Crystal	Symmetry	System	Method	Result
Nb2SeTa (001)	P4/nmm, no. 129	-	DFT-PBEsol	surface energy σ 0.09 J/m²
BeZnSnGeAs4	I-4	-	DFT-r2SCAN	volume 22.4 A^3/atom
BaOSeZn	R3m, no. 160	-	rev-vdW-DF2	volume 23.3 A^3/atom
BiCaNaRb2Se (104)	P4/nmm, no. 129	-	r2SCAN+rVV10	surface energy σ 0.40 J/m²
Ba3ZrS5	P4/mmm	(110) surface	r2SCAN+rVV10	surface energy σ 0.54 J/m²
Mg3MnNi3O8	R-3m, no. 166	-	r2SCAN+U	computed minimum direct band gap 2.78 eV
MgTiCl6	P-31m	-	r2SCAN+U+rVV10	volumetric mass density 2.38 g/cm^3; E_compound − E_competing phases 66 meV atom⁻¹
Ba2Cu3LaO7	Pmmm, no. 47	-	DFT-r2SCAN	shear modulus 62 GPa; elastic modulus 160 GPa
As4InRb	C2, no. 5	temperature: 600, bands: hse06, carriers: electrons, doping: 19	AMSET without the carriers' screening of phonons (r2SCAN's bands fitted to HSE06's, with spin-orbit coupling)	thermoelectric power from AMSET for 10¹⁹ electrons/cm³ at 600 K -440 μV/K; maximum n-type power factor along the best axis at 600 K (AMSET) 18.2 μW/(cm K²); AMSET peak σS² along the most favourable axis divided by σS² along the least favourable axis at equal n-type doping and 600 K 2.1
beta-Cu3Sb	-	-	DFT-r2SCAN	computed band gap E_g 0.00 eV
GeO6W2	P21/c, no. 14	-	r2SCAN+U	magnetic moment 0.00 Bohr magnetons per atom
LuCuZnTe3	R3m	-	r2SCAN+rVV10	formation energy -0.81 eV per atom